monoclinic hafnium oxide (P2$_1$/c, monoclinic), sulfur substitutional on oxygen, O site surrounded by 3 Hf atoms averaging 2.08 Å away, m$_{tot}$(q = +6) = 0 μB, m$_{tot}$(q = +5) = 1 μB, q = +5 not in its ground-state configuration; HISS (remark: it has rearranged away from the named sites; the same atoms are lower as another defect; one charge is never the lowest (negative U); an unsure charge correction); ΔQ in the one-dimensional configuration coordinate diagram (+6/+5): 4.01 amu^½ Å; largest single-atom relaxation between charge states +6 and +5: 0.38 Å
gallium nitride, silicon substitutional on nitrogen, μ$_{tot}$(q = +3) = 0 μB, μ$_{tot}$(q = +2) = 1 μB; hybrid DFT (HSE06) (remark: it has rearranged away from the named sites; one charge is never the lowest (negative U); the same atoms are lower as another defect); ΔQ in the one-dimensional configuration coordinate diagram (+3/+2): 2.87 amu^½ Å; largest single-atom relaxation between charge states +3 and +2: 0.19 Å
gallium phosphide, technetium substitutional on gallium, μ$_{tot}$(q = +1) = 1 μB, μ$_{tot}$(q = 0) = 0 μB; DFT (r2SCAN); ΔQ in the one-dimensional configuration coordinate diagram (+1/0): 0.92 amu^½ Å; largest single-atom relaxation between charge states +1 and 0: 0.03 Å
alpha-quartz SiO2 (P3221), interstitial N, net spin 0 μB at charge -1 and 1 μB at charge -2, in a metastable form at charge -1; HISS (remark: one charge is never the lowest (negative U)); ΔQ in the one-dimensional configuration coordinate diagram (-1/-2): 7.07 amu^½ Å; largest single-atom relaxation between charge states -1 and -2: 0.88 Å
zinc-blende Si$_{0.5}$Ge$_{0.5}$, nickel substitutional on silicon, ordered compound, not a random alloy, M$_{tot}$(q = -1) = 1 μB, M$_{tot}$(q = -2) = 2 μB; DD-r2SCAN (remark: the spin is unsure); ΔQ in the one-dimensional configuration coordinate diagram (-1/-2): 2.00 amu^½ Å; largest single-atom relaxation between charge states -1 and -2: 0.08 Å
β-silicon nitride, nitrogen vacancy neighboring antisite silicon on the nitrogen sublattice, at N sites with 3 Si neighbors (average 1.74 Å) and 3 Si neighbors (average 1.74 Å), spin moment 1 μB in the -1 charge state and 0 μB in the -2 charge state; DFT (r2SCAN) (remark: one charge is never the lowest (negative U)); ΔQ in the one-dimensional configuration coordinate diagram (-1/-2): 1.76 amu^½ Å; largest single-atom relaxation between charge states -1 and -2: 0.17 Å
IGZO (P2/m, monoclinic), rhodium substitutional on gallium, no cation disorder, net spin moment per supercell 1 μB in charge state +1 and 2 μB in charge state 0; hybrid DFT (HSE06); ΔQ in the one-dimensional configuration coordinate diagram (+1/0): 2.74 amu^½ Å; largest single-atom relaxation between charge states +1 and 0: 0.27 Å
4H-SiC (P63mc), interstitial B, net spin 0 μB at charge +3 and 1 μB at charge +2, in a metastable form at charge +2; DD-r2SCAN; ΔQ in the one-dimensional configuration coordinate diagram (+3/+2): 2.67 amu^½ Å; largest single-atom relaxation between charge states +3 and +2: 0.68 Å
aluminum nitride, aluminum vacancy neighboring a beryllium substitutional on aluminum, μ$_{tot}$(q = -1) = 1 μB, μ$_{tot}$(q = -2) = 0 μB; DFT (r2SCAN) (remark: the spin is unsure; may be a broken-symmetry spin state; the pair isn't bound at some charges); ΔQ in the one-dimensional configuration coordinate diagram (-1/-2): 0.83 amu^½ Å; largest single-atom relaxation between charge states -1 and -2: 0.06 Å
silicon, sodium at an interstitial site neighboring a substitutional platinum impurity, μ$_{tot}$(q = +2) = 1 μB, μ$_{tot}$(q = +1) = 0 μB; DD-r2SCAN (remark: the spin is unsure; the pair isn't bound at some charges); ΔQ in the one-dimensional configuration coordinate diagram (+2/+1): 2.14 amu^½ Å; largest single-atom relaxation between charge states +2 and +1: 0.14 Å
monoclinic ZrO2 (P21/c), Cr on Zr's site, net spin 0 μB at charge +2 and 1 μB at charge +1; DD-r2SCAN (remark: the same atoms are lower as another defect; the spin is unsure); ΔQ in the one-dimensional configuration coordinate diagram (+2/+1): 3.01 amu^½ Å; largest single-atom relaxation between charge states +2 and +1: 0.38 Å
α-alumina, hafnium substitutional on aluminum, μ$_{tot}$(q = +1) = 0 μB, μ$_{tot}$(q = 0) = 1 μB; DD-r2SCAN; ΔQ in the one-dimensional configuration coordinate diagram (+1/0): 1.15 amu^½ Å; largest single-atom relaxation between charge states +1 and 0: 0.09 Å